Computed values

1. Ba<sub>6</sub>Sb<sub>2</sub>AsI<sub>3</sub> (space group No. 12): r2SCAN+rVV10 electrons per atom (filled shells, As 4s) 1.8, band centre from the valence band top (filled shells, As 4s) -8.50 eV, electrons per atom (filled shells, As 4p) 5.0, band centre from the valence band top (filled shells, As 4p) -0.54 eV, electrons per atom (filled shells, I 5p) 5.7, band centre from the valence band top (filled shells, I 5p) -3.70 eV
2. RaCa<sub>2</sub>As<sub>2</sub> (space group No. 164): r2SCAN+rVV10 mean Bader charge (Ra) 1.36 e, mean Bader charge (Ca) 1.39 e, mean Bader charge (As) -2.07 e
3. tungsten mononitride (WN) (space group No. 8): r²SCAN plasma frequency 2.35 eV, rms Fermi velocity 4.70 ×10⁵ m/s, resistivity times mean free path 43.2 ×10⁻¹⁶ Ω m², lowest plasma frequency 1.73 eV, highest plasma frequency 3.05 eV, resistivity times mean free path along best axis 25.6 ×10⁻¹⁶ Ω m²
4. Sr<sub>3</sub>Cu<sub>2</sub>Sn<sub>7</sub> (space group No. 65): r²SCAN field gradient Vzz (Cu) -0.78 ×10²¹ V/m², field gradient's asymmetry (Cu) 0.51, quadrupole coupling size (Cu) 4.17 MHz, highest NQR line (Cu) 2.17 MHz
5. Rb<sub>2</sub>PtH<sub>2</sub> (space group No. 166): r2SCAN+rVV10 energy above hull 27 meV/atom, cohesive energy 2.82 eV/atom, density 4.44 g/cm³, formation energy with spin-orbit coupling -0.302 eV/atom
6. Y<sub>5</sub>Ta<sub>2</sub>C<sub>7</sub> (space group No. 65): r²SCAN mean Bader charge (Y) 1.72 e, mean Bader charge (Ta) 1.33 e, mean Bader charge (C) -1.61 e
7. Ba<sub>4</sub>CaU<sub>3</sub>O<sub>12</sub> (space group No. 12): HSE06 calculated band gap 1.76 eV
8. hexagonal europium hydroxide: r²SCAN gap slope with pressure 10.3 meV/GPa, calculated gap slope with log volume -0.74 eV, calculated least direct gap slope with log volume -0.90 eV, log moment slope with log volume 0.07, hydrostatic bulk modulus 72.0 GPa
9. K<sub>2</sub>RuO<sub>2</sub>F<sub>4</sub> (space group No. 12): r2SCAN shifted to the HSE06 gap calculated onset above band gap 0.04 eV, onset of direct absorption at 10 per μm 4.85 eV, direct absorption at 589 nm 0.00 per μm, efficiency of an ideal solar cell 0.5 μm thick by direct absorption 1.9 %
10. Y<sub>2</sub>ZrNi<sub>9</sub> (space group No. 166): r²SCAN plasma frequency 2.71 eV, rms Fermi velocity 2.06 ×10⁵ m/s, resistivity times mean free path 17.0 ×10⁻¹⁶ Ω m², lowest plasma frequency 2.70 eV, highest plasma frequency 2.73 eV, resistivity times mean free path along best axis 16.8 ×10⁻¹⁶ Ω m²
11. Ca2InTaO6 (space group P21/c): r²SCAN electron mass (at 17° from the normal to the ab plane) 0.70 m_e, electron mass (along b) 0.79 m_e, electron mass (at 17° from a) 1.1 m_e
12. K<sub>3</sub>ErSi<sub>3</sub>O<sub>8</sub>(OH)<sub>2</sub> (space group No. 62): r²SCAN electron mass (along b) 0.46 m_e, electron mass (along c) 0.50 m_e, electron mass (along a) 0.50 m_e
13. C<sub>8</sub>H<sub>9</sub>NO<sub>2</sub> (space group No. 14): r2SCAN+rVV10 electron effective mass 8.70 electron masses
14. NbFeCoZn (space group F-43m): r²SCAN Curie Weiss temperature -562 K
15. Nb<sub>3</sub>NiRu<sub>2</sub> (space group No. 65): r²SCAN interband ε2 (3 eV) 28, interband ε2 (5 eV) 16
16. LiU<sub>3</sub>O<sub>8</sub> (space group No. 38): r2SCAN+U distance to the next valence band of its spin 0.00 eV
17. aluminum antimonate (AlSbO<sub>4</sub>) (space group No. 65): r²SCAN volume 10.2 Å³ per atom
18. La<sub>2</sub>MgZrO (space group No. 123): r²SCAN field gradient Vzz (La) 6.27 ×10²¹ V/m², field gradient's asymmetry (La) 0.02, quadrupole coupling size (La) 31.2 MHz, highest NQR line (La) 6.69 MHz, field gradient Vzz (Mg) 0.47 ×10²¹ V/m², field gradient's asymmetry (Mg) 0.00
19. MgAu<sub>5</sub>Ga (space group No. 123): r²SCAN calculated band gap 0.00 eV
20. FeCoPd2 (space group Cm): r2SCAN + spin-orbit coupling magnetic anisotropy constant 1.62 MJ/m³, magnetic anisotropy energy 0.27 meV per magnetic atom, magnetic anisotropy field 3.2 T, magnetic hardness parameter 1.12, bound on the energy product 321 kJ/m³, spin magnetisation 1.27 T
21. Zr6PdGe2 (space group P-62m): r²SCAN reflectance (450 nm) 51 %, reflectance (550 nm) 56 %, reflectance (633 nm) 56 %, reflectance (650 nm) 58 %
22. CaAg<sub>2</sub>S<sub>2</sub> (space group No. 164): r2SCAN shifted to the HSE06 gap calculated onset above band gap 0.07 eV, onset of direct absorption at 10 per μm 3.49 eV, direct absorption at 589 nm 3.9 per μm, efficiency of an ideal solar cell 0.5 μm thick by direct absorption 23.4 %
23. NaCoFeF<sub>6</sub> (space group No. 163): r2SCAN+U quadrupole coupling size (Co) 96.1 MHz, highest NQR line (Co) 20.6 MHz, field gradient Vzz (Fe) 2.19 ×10²¹ V/m², field gradient's asymmetry (Fe) 0.00, field gradient Vzz (F) -6.30 ×10²¹ V/m², field gradient's asymmetry (F) 0.64
24. Li<sub>6</sub>OF<sub>4</sub> (space group No. 63): r²SCAN electron density of states mass 1.1 m_e, effective density of conduction states at 300 K 2.8e+19 per cm³, distance to the next conduction band 0.01 eV, hole mass 1.7 m_e, hole density of states mass 11 m_e, effective density of valence states at 300 K 8.6e+20 per cm³